DFT results

PBEsol ΔSCF on r2SCAN+rVV10 geometries predicts that a C atom (bonded to 2 H and 2 C; C-C 1.50 to 1.52 Å) of intact adsorbed Ru(EtCp)2 on bare (0001) β-Si3N4 (θ = 0.67 nm⁻²) (remark: its lab check passed, but had no case like this; the surface is metastable, as it has a lower form; partly dissociated, with a bond stretched by over 18%) has a core-level C 1s binding energy (from the vacuum level of the adsorbate-free surface, calibrated to one measured line) of 291.53 eV. PBEsol ΔSCF on r2SCAN+rVV10 geometries predicts that a C atom (in CH5OSi; bonded to 3 H and Si) of the adsorbed product of the step O-SiHMe(OEt)* + H2O → O-SiHMe(OH)* + EtOH (earlier: SiHMe(OEt)2 binds at O-H and loses OEt as EtOH) on amorphous SiO2 with 4.1 OH groups/nm² (θ = 0.69 nm⁻²) (remark: its lab check passed, but had no case like this; one small patch, and a learned potential made the glass; the surface is metastable, as it has a lower form; the product may have lower forms) has a core-level C 1s binding energy (from the vacuum level of the adsorbate-free surface, calibrated to one measured line) of 290.16 eV. r2SCAN ΔSCF on r2SCAN+rVV10 geometries predicts that a C atom (in C11H10Co2O5; bonded to O and Co; one of 5 alike) of the adsorbed product of the step CCTBA → CO* + C11H10Co2O5* (CCTBA dissociates at its Co-C bond) on clean (0001) face of Al2O3 in the alpha phase (θ = 0.73 nm⁻²) (remark: its lab check passed, but had no case like this; the product may have lower forms; less sure, as electrons probably drifted into a level that the hole pulls down) has a core-level C 1s binding energy (from the vacuum level of the adsorbate-free surface, calibrated to one measured line) of 292.17 eV. PBEsol ΔSCF on r2SCAN+rVV10 geometries gives a C atom (bonded to H, 2 C and Co; one of 5 alike) of intact adsorbed CoCp(CO)2 on fluorinated (-111) face of monoclinic-phase HfO2 carrying 18.3 fluorine atoms per square nanometer (θ = 0.76 nm⁻²) (remark: its lab check passed, but had no case like this; the surface is metastable, as it has a lower form; a bond of the surface opens) a core-level C 1s binding energy (from the vacuum level of the adsorbate-free surface, calibrated to one measured line) of 291.02 eV.